| crystal | system | functional | remark | result |
|---|---|---|---|---|
| C_O + H near the interface of amorphous Al2O3 on amorphous InGaZn4O7 | a-InGaZn4O7 side of interface 1, d = 6.6 Å | HISS | one site in one model; a metastable level in HSE06; includes a wider rearrangement of the stack; the same calculation in HSE06 missed its lab check | E(+4/+3) − EV, with EV of amorphous InGaZn4O7 1.63 eV |
| aqueous HF2⁻ cleavage of the B-N bond of the B(NH2)2-NHB(NH2)2 cluster, a model of boron nitride | 1 M etchant, 3 more waters treated explicitly, associative channel | ωB97M-V/C-PCM//B3LYP-D4 | this method missed its lab check | ΔG of the reactant complex vs. separated reactants (25 °C) 54.0 kJ mol⁻¹; first transition-state free energy referenced to the reactants at infinite separation (boron–fluorine bond formation, 25 °C) 73.9 kJ mol⁻¹; Gibbs free energy of the first intermediate (adduct) relative to the separated reactants at 25 °C 15.3 kJ mol⁻¹; relative Gibbs energy of the adduct INT2 (25 °C, separated reactants as zero) 78.1 kJ mol⁻¹; Gibbs free energy of the third intermediate (adduct) relative to the separated reactants at 25 °C 46.4 kJ mol⁻¹; ΔG(TS4) vs. separated reactants (B–N cleavage, 25 °C) 57.4 kJ mol⁻¹ |
| amorphous phase of In-Ga-Zn-O with 3:2:1 cation stoichiometry | In atom (bonded to 5 O; 3.78 Å from the defect) at an O vacancy holding two H (charge +2; as one H on metal and a hydroxyl; the missing O was bonded to 2 In, 1 Ga and 1 Zn; nearest metals Zn at 1.8 Å, Ga at 1.9 Å, In at 2.8 Å, In at 2.8 Å and In at 3.2 Å) | HSE06 on r²SCAN geometries | such values missed their lab check, which had only other elements; a learned potential made the glass | ¹¹⁵In nuclear quadrupole coupling constant (C_Q) 287 MHz |
| Al substituting for Ni at the coincidence interface of Si-terminated NiSi2(111) with O-terminated α-quartz SiO2(0001) | one solute atom per 0.88 nm², matched at 7:4 surface cells, rotated by 19.1°, SiO2 strained by 2.4% and 2.4% | r²SCAN | not checked against measurements; an idealized interface, with no sites tried inside the SiO2; the partner has distorted; the conductor would break within itself first; the bare oxygen-rich face may have a lower form | free-surface segregation energy from a substitutional site in bulk NiSi2 (negative if bound), solute on the NiSi2 fracture surface -3.04 eV |
| HI* decomposition into H* and I* on the Si-terminated (112) surface of the tetragonal polymorph of WSi2 precovered with 6.4 I atoms per nm² | A = 1.24 nm² | harmonic transition-state theory on RPBE//rev-vdW-DF2 | the surface itself rearranges | log10 of the forward rate coefficient in s⁻¹ at 200 °C -0.4; log10 of the forward rate coefficient in s⁻¹ at 300 °C 1.8; log10 of the forward rate coefficient in s⁻¹ at 400 °C 3.4; log10 of the reverse rate coefficient in s⁻¹ per surface site at 300 °C, for unit coverages of the reacting species 1.3; log10 of the unblocked reaction probability per gas-surface encounter at 300 °C (no blocking by the layer) -13.6 |
| Ir(MeCp)(chd) adsorbed on Ir(100) | chd: 1,3-cyclohexadiene | RPBE//rev-vdW-DF2 | the same calculation in rev-vdW-DF2 missed its lab check; an adsorbate's ring lies on the surface, and has nearly left its metal | chemisorption or physisorption energy (negative if bound) -1.92 eV; E_f [reference phases: Ir(s), CH4(g), H2(g)] 13.10 eV |
| fragmentation of surface-bound Al(C2H5)3 into Al(C2H5)2 and C2H5 adsorbates on Al-terminated RuAl(100) after preadsorption of 5.6 × 10¹⁴ Cl atoms/cm² | A = 1.07 nm² | RPBE//rev-vdW-DF2 | the search may have missed a lower arrangement of the layer; any barrier to entering the layer is left out | TS energy vs. gas-phase reactant 0.09 eV |
| α-cristobalite SiO2(101) with 4.9 single silanols per nm² | loss peak (mostly the antisymmetric C-H stretch of CH3 bonded to Si) in the infrared difference spectrum (after less before, reacting groups only, field normal to the surface, 20 cm-1 line width) of the step O-SiMe3* + MgCp2 → O-Mg(C5H5)* + Si(C5H5)Me3 (earlier: SiMe3(NMe2) binds at O-H and loses NMe2 as HNMe2), 1.6 nm² cell | r²SCAN+rVV10 | such values missed their lab check in r2SCAN+rVV10; the product may have lower forms | harmonic wavenumber 3097 cm-1 |